Simulation summary

Crystal & Method & Smallest bond length between C of the adsorbate and Mo of the surface [Å] & Smallest bond length between N of the adsorbate and Mo of the surface [Å] & Carbon–hydrogen bond length in the adsorbate [Å] & r$_{max}$(C–C), adsorbate-internal bonds [Å] & Carbon–nitrogen bond length in the adsorbate [Å] \\
\hline
CH3C(CH)N adsorbed on Mo(111) & rev-vdW-DF2 & 2.24 & 2.13 & 1.10 & 1.50 & 1.40 \\